DFT results

When Ba2Ag3ZnAl4 (P-4m2) is calculated with BEEF-vdW, the mean density of states in a window of roughly ±0.4 eV centred on EF is 0.605 states/eV per atom.

When a sheet of In4Ga2Te3Se3 (Cm) (2 layers) is calculated with r2SCAN+D3(BJ) (remark: doubtful), the IP is 5.21 eV.